Computed values

DFT (r2SCAN) run on tin(II) oxide carbodiimide [Pccn] finished: effective LO phonon energy ħω_LO = 36 meV
DFT (r2SCAN) run on Zn2TiO4 [P4322] finished: effective LO phonon energy ħω_LO = 74 meV
DFT (r2SCAN) run on YScO2S [P4mm] finished: effective LO phonon energy ħω_LO = 59 meV
DFT (r2SCAN) run on YNbPt2Sn2 [Pmn21] finished: effective LO phonon energy ħω_LO = 21 meV
r²SCAN+rVV10 and r²SCAN run on BiSbSe3 [Pnma] finished: effective LO phonon energy ħω_LO = 18 meV
DFT (r2SCAN) run on Pb5Zr2Ti3O15 [Pmm2] finished: effective LO phonon energy ħω_LO = 51 meV
DFT (r2SCAN) run on Mg2VN3 [Cmc21] finished: effective LO phonon energy ħω_LO = 90 meV
r²SCAN+rVV10 and r²SCAN run on CaYBiSe4 [P2/m] finished: effective LO phonon energy ħω_LO = 24 meV
DFT (r2SCAN) run on Ga4GeS7 [Pc] finished: effective LO phonon energy ħω_LO = 26 meV
DFT (r2SCAN) run on ordered Sc0.25Ga0.75N [Cm] finished: effective LO phonon energy ħω_LO = 89 meV
DFT (r2SCAN) run on Ba2H3Br [P-3m1] finished: effective LO phonon energy ħω_LO = 69 meV
DFT (r2SCAN) run on willemite (zinc silicate) finished: effective LO phonon energy ħω_LO = 63 meV
DFT (r2SCAN) run on CuScOTe [P4/nmm] finished: effective LO phonon energy ħω_LO = 30 meV
DFT (r2SCAN) run on 15R-zinc sulfide [R3m] finished: effective LO phonon energy ħω_LO = 42 meV
r²SCAN+rVV10 and r²SCAN run on Ca12Bi4PN3 [Im-3m] finished: effective LO phonon energy ħω_LO = 31 meV
DFT (r2SCAN) run on double perovskite Sr2InSbO6 finished: effective LO phonon energy ħω_LO = 59 meV